DFT results

ZrO$_{2}$ with an AlMg overlayer; r2SCAN (remark: a learned potential made the glass; this method failed a lab check: effective work function on HfO₂); effective work function: 3.58 eV
AuBa on amorphous Al2O3; r2SCAN (remark: a learned potential made the glass; this method failed a lab check: effective work function on HfO₂); effective work function: 3.25 eV